Computed values

With PBEsol ΔSCF on r²SCAN+rVV10 geometries, we obtain for a Hf atom (in Cl3Hf; bonded to 3 Cl, and to 2 O of the surface) of the adsorbed product of the step O-H* + HfCl4 → O-HfCl3* + HCl on OH-terminated α-quartz SiO$_2$(0001) with 9.7 OH nm⁻² as geminal silanols (adsorption density 0.70 nm⁻²) (remark: not checked against measurements; the product may have lower forms; less sure for a transition metal in a compound) a core-level Hf 4f7/2 binding-energy shift (relative to Hf bonded to 4 Cl in gaseous HfCl4) of -1.19 eV.

With DFT (r2SCAN), we obtain for an O atom (bonded to 1 In, 2 Ga and 1 Zn; 3.55 Å from the defect) at interstitial H (charge -1; as H on metal; nearest metals In at 1.8 Å, In at 2.8 Å, Zn at 3.1 Å, Ga at 3.1 Å and Zn at 3.3 Å) in a-InGaZnO$_4$ (cooling rate 270 K/ps) (remark: not checked against measurements; a learned potential made the glass; usually not the lowest form at this charge; without the cell's charged background, about 0.2 eV higher per unit of positive charge; with the core hole its sign may differ) an initial-state O 1s binding-energy shift (relative to its element's mean in the defect-free film) of 0.41 eV and an initial-state O 1s binding-energy shift (relative to the same atom without the defect) of -0.06 eV.